Computed values

Pb4Sn2Te3Se3 (C2/m) | OFR2 (remark: doubtful: it includes the strain energy of another functional's geometry) | formation energy: -0.45 eV per atom
Sr4Zn2Sb3P (Cm) | hybrid DFT (HSE06) | formation energy: -0.96 eV per atom
TiGa3O6 (R3) | rVV10 (remark: doubtful: it includes the strain energy of another functional's geometry) | formation energy: -2.17 eV per atom
NiCu2Si (I-4m2) | DFT (LDA) (remark: doubtful: it includes the strain energy of another functional's geometry) | formation energy: -0.24 eV per atom
Hf2Zr2SnS10 (C2/m) | HSE06+D3(BJ) (remark: doubtful: it includes the strain energy of another functional's geometry) | formation energy: -1.59 eV per atom
Mg3Y4Ru2 (P2/m) | DFT-PBEsol | formation energy: -0.18 eV per atom
Ca2PbSnO6 (P21/c) | DFT-PBEsol | formation energy: -2.08 eV per atom
V3WB8 (P6/mmm) | DFT-PBEsol | formation energy: -0.64 eV per atom
Pt2AgS3 (P-3m1) | SOGGA | formation energy: -0.34 eV per atom
TiAlBr2Cl4 (P-1) | hybrid DFT (HSE06) (remark: doubtful: it includes the strain energy of another functional's geometry) | formation energy: -1.51 eV per atom
Sc5Co4Cu (P4/mmm) | DFT (r2SCAN) | formation energy: -0.26 eV per atom
ordered TiSe2.5S0.5 (Pm) | r²SCAN+D3(BJ) | formation energy: -1.01 eV per atom
TaNi2S3 (P21/m), sheet, 1 layer | HSE06+D3(BJ) (remark: doubtful: it includes the strain energy of another functional's geometry) | formation energy: -0.64 eV per atom
Cu3AgHg2Sn2S4Se4 (P1) | GAM | formation energy: -0.16 eV per atom
Cs2NbClI5 (I4mm) | hybrid DFT (HSE06) (remark: doubtful: it includes the strain energy of another functional's geometry) | formation energy: -1.25 eV per atom
ZrSeTe (P63mc) | r²SCAN+D3(BJ) | formation energy: -1.31 eV per atom
YRh2Zn2 (P4/mbm) | DFT (LDA) (remark: doubtful: it includes the strain energy of another functional's geometry) | formation energy: -0.55 eV per atom
La6CN2 (P-1) | DFT (r2SCAN) (remark: doubtful: it includes the strain energy of another functional's geometry) | formation energy: -0.78 eV per atom
MgZrSb (I4/mmm) | PET-OMat-S (machine-learned potential) | formation energy: -0.50 eV per atom
Rb3K5Pd4S4Se4 (P1) | DFT-PBEsol | formation energy: -0.91 eV per atom
Zr4I8BrCl3 (Cm) | r²SCAN+D3(BJ) | formation energy: -1.59 eV per atom
HfNb2Sn (P21/m) | PET-OMAD-S (machine-learned potential) (remark: doubtful) | formation energy: -0.23 eV per atom
TiTaCN (R3m) | DFT-PBEsol | formation energy: -1.23 eV per atom
Pd3Se (I-4) | PET-OMAD-S (machine-learned potential) | formation energy: -0.18 eV per atom